Ba3Bi2TeO9 (C2)
functional: HSE06 with spin-orbit coupling
Rashba spin-orbit coupling parameter at the bottom of the conduction band in HSE06: 0.16 eV Å
fraction of the CBM spin texture along a single axis (HSE06): 90 %
overall single-axis fraction of the CBM spin texture (HSE06): 90 %
HSE06 VBM valley splitting: 0.000 meV
direct–fundamental bandgap difference ΔEg in HSE06 with SOC: 0.04 eV